## K4InGa3S8 (P1)
WC results
remark: doubtful: it includes the strain energy of another functional's geometry
excess enthalpy over a mechanical mixture of Pna21 KInS2 and Pna21 KGaS2: 2.745 meV per atom

## K4In3GaS8 (P1)
WC results
remark: doubtful: it includes the strain energy of another functional's geometry
excess enthalpy over a mechanical mixture of Pna21 KInS2 and Pna21 KGaS2: 2.041 meV per atom